First-principles data

compound & case & functional & remark & E − E(AbbA BaC) [meV per unit cell] & interlayer distance between facing atomic planes [angstrom] & electrostatic potential jump from the vacuum below to the vacuum above [mV] \\
\hline
a bilayer of PtSSe (Se-Pt-S from the bottom) on GaS with its upper layer shifted 7/12 of the cell's long diagonal from AbbA AcB stacking & sites lettered from the bottom, anions in capitals, strained to a common lattice, AbbA BaC is at 1/3 & r2SCAN+rVV10 & not checked against measurements & 12.31 & 3.282 & -836.6 \\